Simulation summary

an O vacancy with added F near the interface of amorphous Al2O3 on β-Ga2O3(-201), 3.3 Å into the β-Ga2O3 from interface 1; HSE (remark: one site in one model; not checked against measurements); passivation reaction energy (negative if exothermic) exchanging atoms with F2 molecules (Fermi level at mid-gap of β-Ga2O3): -4.33 eV; passivation reaction energy (negative if exothermic) from HF, releasing 1/2 H2 (Fermi level at mid-gap of β-Ga2O3): -1.43 eV
an O vacancy with added 2 F near the interface of amorphous Al2O3 on amorphous SiO2, 1.7 Å into the amorphous SiO2 from interface 1; r²SCAN (remark: one site in one model; includes a wider rearrangement of the stack; not checked against measurements); passivation energy with respect to molecular F$_{2}$ for E$_{F}$ at midgap of amorphous Al$_{2}$O$_{3}$ (exothermic < 0): -9.62 eV; reaction energy of defect + 2 HF → passivated defect + H$_{2}$ (negative if exothermic), Fermi level at mid-gap of amorphous Al$_{2}$O$_{3}$: -3.99 eV
near-interface Ga dangling bond (three N neighbours) with an extra F, Si$_{3}$N$_{4}$ on polar-face GaN, Ga-face GaN(0001)/Si$_{3}$N$_{4}$, interface no. 1, 0.6 Å on the GaN side; HISS (remark: one site in one model; the site was built around H, so may be tight; a lower structure may be missing; the passivant also bonds to other atoms; not checked against measurements); passivation energy referenced to molecular F$_{2}$ (negative = exothermic, E$_{F}$ at mid-gap of GaN): -4.57 eV; energy of passivation by HF with release of 1/2 H$_{2}$ (exothermic if negative), Fermi level at mid-gap of GaN: -1.53 eV
an O vacancy with added F near the interface of amorphous Al2O3 on SnO(001), 2.7 Å into the SnO from interface 1; HISS (remark: one site in one model; includes a wider rearrangement of the stack; a lower state of another sort isn't counted; not checked against measurements); passivation energy referenced to molecular F$_{2}$ (negative = exothermic, E$_{F}$ at mid-gap of SnO): -2.58 eV; energy of passivation by HF with release of 1/2 H$_{2}$ (exothermic if negative), Fermi level at mid-gap of SnO: 0.46 eV
an O vacancy with added 2 F near the interface of Al2O3 on Al0.25Ga0.75N(0001), 0.8 Å into the amorphous Al2O3 from interface 1, the Ga face, (0001), of Al0.25Ga0.75N against Al2O3; HSE (remark: one site in one model; a nearby site is lower; a lower state of another sort isn't counted; a lower structure may be missing; not checked against measurements); passivation energy referenced to molecular F$_{2}$ (negative = exothermic, E$_{F}$ at mid-gap of Al$_{0.25}$Ga$_{0.75}$N): -7.40 eV; passivation reaction energy (negative if exothermic) from 2 HF, releasing H2 (Fermi level at mid-gap of Al0.25Ga0.75N): -1.59 eV
missing oxygen atom with 2 added fluorine atoms near the monolayer-MoS$_{2}$/amorphous-SiO$_{2}$ interface, at a depth of 1.8 Å in amorphous SiO$_{2}$ from interface 1; HSE06+D3(BJ) (remark: one site in one model; not checked against measurements); passivation reaction energy (negative if exothermic) exchanging atoms with F$_{2}$ molecules at a Fermi level at mid-gap of monolayer MoS$_{2}$: -10.22 eV; passivation reaction energy (negative if exothermic) from 2 HF, releasing H2 (Fermi level at mid-gap of monolayer MoS2): -4.41 eV
regular Ge-Ge bond with 2 added F in the interfacial region of GeO$_{2}$ on Ge(001), Ge side of interface 1, d = 1.1 Å; HSE (remark: one site in one model; not checked against measurements); ΔE$_{rxn}$ for passivation (ref. molecular F$_{2}$, E$_{F}$ at Ge midgap, neg. = exothermic): -6.05 eV; passivation reaction energy (negative if exothermic) from 2 HF, releasing H2 (Fermi level at mid-gap of Ge): -0.24 eV
defect complex of an oxygen vacancy and an added fluorine atom near the a-ZrO$_{2}$/a-Al$_{2}$O$_{3}$ heterointerface, at a depth of 0.1 Å in amorphous Al$_{2}$O$_{3}$ from interface 1; HSE (remark: one site in one model; the defect moves or rebonds away from this site; a lower structure may be missing; includes a wider rearrangement of the stack; not checked against measurements); passivation energy with respect to molecular F$_{2}$ for E$_{F}$ at midgap of amorphous ZrO$_{2}$ (exothermic < 0): -2.84 eV; DFT reaction energy of HF passivation with 1/2 H$_{2}$ by-product, E$_{F}$ at mid-gap in amorphous ZrO$_{2}$ (negative values exothermic): 0.07 eV
(V_O + F) near the interface of polar-oriented Al$_{0.25}$Ga$_{0.75}$N with overlying SiO$_{2}$, 1.0 Å on the a-SiO$_{2}$ side of interface 1, Al$_{0.25}$Ga$_{0.75}$N(0001) metal face; r²SCAN (remark: one site in one model; includes a wider rearrangement of the stack; not checked against measurements); passivation energy referenced to molecular F$_{2}$ (negative = exothermic, E$_{F}$ at mid-gap of Al$_{0.25}$Ga$_{0.75}$N): -5.95 eV; energy of passivation by HF with release of 1/2 H$_{2}$ (exothermic if negative), Fermi level at mid-gap of Al$_{0.25}$Ga$_{0.75}$N: -3.13 eV
V_O+F near the SiO$_{2}$/relaxed Si$_{0.25}$Ge$_{0.75}$(001) interface, at a depth of 0.0 Å in amorphous SiO$_{2}$ from interface 1; HISS (remark: one site in one model; not checked against measurements); passivation energy referenced to molecular F$_{2}$ (negative = exothermic, E$_{F}$ at mid-gap of Si$_{0.25}$Ge$_{0.75}$): -3.22 eV; energy of passivation by HF with release of 1/2 H$_{2}$ (exothermic if negative), Fermi level at mid-gap of Si$_{0.25}$Ge$_{0.75}$: -0.18 eV
Si dangling bond (backed by two Si and one O) with added F near the interface of HfO2/SiO2 on Si(001) (model 2), 0.6 Å inside the Si from interface 1, where its top (001) surface meets SiO$_{2}$; HISS (remark: one site in one model; the site was built around H, so may be tight; a lower structure may be missing; not checked against measurements); ΔE$_{rxn}$ for passivation (ref. molecular F$_{2}$, E$_{F}$ at Si midgap, neg. = exothermic): -5.70 eV; defect passivation energy with HF as the reactant and 1/2 H$_{2}$ as the byproduct (Fermi energy at the center of the silicon bandgap, negative if exothermic): -2.66 eV
an O vacancy with added F near the interface of orthorhombic HfO2(100) on amorphous SiO2, 0.7 Å into the orthorhombic HfO2 from interface 1; HSE (remark: one site in one model; a lower state of another sort isn't counted; not checked against measurements); passivation reaction energy with F$_{2}$ molecules as atom reservoir (exothermic if negative), Fermi level at midgap of orthorhombic HfO$_{2}$: -4.73 eV; passivation reaction energy (negative if exothermic) from HF, releasing 1/2 H2 (Fermi level at mid-gap of orthorhombic HfO2): -1.83 eV
silicon dangling bond back-bonded to three O atoms with an F atom added, near the interface of SiO$_{2}$ on silicon(110) (model 2), at a depth of 3.5 Å in amorphous SiO$_{2}$ from interface 1; HSE (remark: one site in one model; the site was built around H, so may be tight; a lower structure may be missing; not checked against measurements); ΔE$_{rxn}$ for passivation (ref. molecular F$_{2}$, E$_{F}$ at Si midgap, neg. = exothermic): -5.69 eV; defect passivation energy with HF as the reactant and 1/2 H$_{2}$ as the byproduct (Fermi energy at the center of the silicon bandgap, negative if exothermic): -2.78 eV